Computed values

[r2SCAN+D3(BJ)] ordered Hf₀.₅Zr₀.₅S₁.₇₅Se₀.₂₅ in P3m1, uniaxially strained by +1% along [0001]: cell volume per atom = 23 Å³/atom
[HSE06] Al₂STe₂ in Imm2: me* = 0.35 m_0